DFT results

formula  symmetry  system  theory  result
hafnium zirconium niobium nitride HfZr2NbN4  R3m, no. 160  (11-20) slab, 7.9 Å thick film  DFT-PBEsol  work function 3.31 eV
magnesium scandium germanide MgSc2Ge2  P4/mbm, no. 127  -  HISS  density of states N(E) averaged over approximately EF ± 0.4 eV 0.222 states/eV per atom
intermetallic SrEuMg2Bi4  Cmcm, no. 63  -  DFT-PBEsol  ρ 7.833 g/cm3; average nearest-neighbor distance 3.161 angstrom; cell length a 6.488 angstrom; b lattice parameter 22.65 angstrom; cell length c 6.487 angstrom; average nearest-neighbor distance around Eu (CN = 12) 3.590 angstrom
potassium thallium lead bromide KTlPb2Br6  R3, no. 146  S_Br (site 1 of 2), 1 out of 18  DFT-PBEsol  net spin magnetization integrated over the cell 0.996 μB; maximum atom-resolved spin moment 0.314 μB
intermetallic Zr2In  P63/mmc, no. 194  V_In×, Zr-rich environment, 36 atoms per supercell  DFT-PBEsol  formation enthalpy 1.93 eV
W2Mo2Se3Te5  P3m1  neutral Se vacancy (site 3 of 3), 36-atom cell, from the pure elements  r2SCAN+rVV10  formation enthalpy 3.70 eV
intermetallic CaZn3Ga  I4mm, no. 107  -  HISS  density of states N(E) averaged over approximately EF ± 0.2 eV 0.334 states/eV per atom
Tl2TiO3  Pnma  (100) surface, 6.3 Å film  N12-SX  E_vac − E_CBM 1.95 eV
(0 0 1)-oriented intermetallic La2Rh2Zn surface  C2/c, no. 15  11.5 Å thick film  DFT-r2SCAN  work function 3.41 eV
niobium gallium carbide Nb4GaC3  P63/mmc, no. 194  Hf_Nb (3-fold site), dopant: Hf, 4.17%  DFT-HSE06  density of states N(E) averaged over approximately EF ± 0.4 eV 0.224 states/eV per atom
intermetallic Ca5Pb3  P63/mcm, no. 193  Ag_Pb, 1 out of 12  r2SCAN+SOC  density of states N(E) averaged over approximately EF ± 0.4 eV 0.489 states/eV per atom
ZnCP2  I-42d, no. 122  -  PET-OMAD-S (machine-learned potential)  ΔEf 0.59 eV atom⁻¹